Computed values

compound  space group  functional  remark  net spin moment [μ_B/atom]
SrV<sub>13</sub>O<sub>18</sub>  P1, no. 1  r2SCAN+U  -  0.0
CaTi(BO<sub>3</sub>)<sub>2</sub>  R-3, no. 148  HSEsol  -  0.0
La3SnS6  Cm  r2SCAN+rVV10  -  0.0
AlI<sub>2</sub>Cl<sub>5</sub>  Pmn2<sub>1</sub>, no. 31  r2SCAN+rVV10  -  0.0
NaP  P2<sub>1</sub>2<sub>1</sub>2<sub>1</sub>, no. 19  HSE06  -  0.0
CsMo<sub>3</sub>Se<sub>3</sub>  P6<sub>3</sub>/m, no. 176  r2SCAN+rVV10  -  0.0
Th<sub>3</sub>Hg<sub>2</sub>C  Cmmm, no. 65  r2SCAN  -  0.0
stronalsite (Na<sub>2</sub>SrAl<sub>4</sub>Si<sub>4</sub>O<sub>16</sub>)  -  r2SCAN  -  0.0
MoRhSi  Pnma, no. 62  r2SCAN  the magnetic order is undecided  0.0
Ca<sub>5</sub>B<sub>3</sub>N<sub>6</sub>  Im-3m, no. 229  r2SCAN+rVV10  -  0.0
ordered Mg<sub>0.75</sub>Cd<sub>0.25</sub>Se  Pmn2<sub>1</sub>, no. 31  r2SCAN  -  0.0
ScMgNb  P4/nmm, no. 129  r2SCAN  -  0.0